Calculated properties

| compound | case | theory | remark | k∥-conserving fraction of electron reflection | fraction of electrons undergoing interband reflection |
|---|---|---|---|---|---|
| face-centred cubic rhodium (100) with 14.7 × 10¹⁸ oxygen atoms per m², deposited randomly and annealed | sample-averaged (N = 2), 116 Å² surface area per cell | r2SCAN | not checked against measurements | 0.61 | 0.37 |
| hcp Ru (0001) facet carrying one S adatom per cell | slab cell with in-plane area A = 101 Å^2 | r2SCAN | not checked against measurements | 0.70 | 0.27 |